formula & symmetry & case & method & remark & result \\
\hline
4H-silicon carbide & P6$_{3}$mc & vanadium substitutional on Si adjacent to an As substitutional on Si, ground-state structure at each charge state q & HSE06 hybrid DFT & not checked against measurements & change in charged-state formation energy at E$_{F}$ = VBM, q = +1, hydrostatic ΔV/V = -1.5% 122 meV; change in charged-state formation energy at E$_{F}$ = VBM, q = +1, hydrostatic ΔV/V = +1.5% -119 meV; E$_{form}$(ε$_{biax}$ = -2%) − E$_{form}$(ε$_{biax}$ = 0), (001) plane, q = +1, E$_{F}$ = E$_{V}$ 414 meV; E$_{form}$(ε$_{biax}$ = +2%) − E$_{form}$(ε$_{biax}$ = 0), (001) plane, q = +1, E$_{F}$ = E$_{V}$ -260 meV; strain-induced shift in formation energy for the lowest-energy defect orientation, uniaxial stress along [100], -1% strain, q = +1, E$_{F}$ = E$_{VBM}$ 122 meV; strain-induced shift in formation energy for the lowest-energy defect orientation, uniaxial stress along [100], +1% strain, q = +1, E$_{F}$ = E$_{VBM}$ -47 meV \\
diamond (carbon) & - & V$_{C}$-S$_{C}$ pair, ground-state structure at each charge state q & HSE06 hybrid DFT & - & formation energy relative to the unstrained crystal at -1.5% hydrostatic volume strain, defect charge 0 39 meV; formation energy relative to the unstrained crystal at +1.5% hydrostatic volume strain, defect charge 0 -46 meV; strain-induced change in formation energy of the defect in charge state 0, most favourable orientation, (001) biaxial strain of -2% 60 meV; strain-induced change in formation energy of the defect in charge state 0, most favourable orientation, (001) biaxial strain of +2% -136 meV; strain-induced shift in formation energy for the lowest-energy defect orientation, uniaxial stress along [110], -1% strain, q = 0 -149 meV; strain-induced shift in formation energy for the lowest-energy defect orientation, uniaxial stress along [110], +1% strain, q = 0 -190 meV \\